Calculated properties

Task: estimate the MACE-MPA-0 (machine-learned potential) result for VRhCo4 in F-43m.
Answer: longitudinal speed of sound in a polycrystal 6.287 km/s, transverse speed of sound in a polycrystal 3.308 km/s and elastic Debye temperature 482.1 K

Q: What does GGA-PBEsol give for Ca3La3As2PS3 in Cm?
A: The longitudinal speed of sound in a polycrystal is 5.048 km/s, the transverse speed of sound in a polycrystal is 2.938 km/s and the elastic Debye temperature is 329.4 K.

Task: estimate the PET-OMAD-S (machine-learned potential) result for B2 LiTl.
Answer: longitudinal speed of sound in a polycrystal 2.465 km/s, transverse speed of sound in a polycrystal 1.361 km/s and elastic Debye temperature 166.6 K

Task: estimate the GGA-PBEsol result for In4GaP4As in Imm2.
Answer: longitudinal speed of sound in a polycrystal 4.785 km/s, transverse speed of sound in a polycrystal 2.618 km/s and elastic Debye temperature 298.1 K